Computed values

orthorhombic Sr2GeO4 (Pna2_1), F interstitial defect (F_i); r²SCAN; binding energy of one added F atom: 1.15 eV; volume that one added F atom takes up: 11.4 Å³; change of the cell's net moment with one F atom added: 1 μB
monoclinic SrHgS2 (C2/m); HSEsol; theoretical least direct gap: 3.41 eV; density: 5.36 g/cm³
monoclinic Fe5Pd7(001) surface (C2/m); r²SCAN; surface energy: 1.53 J/m2
MgRuO4 (P2/c), interstitial Zn; r²SCAN; change of the cell's net moment with one Zn atom added: 0.91 μB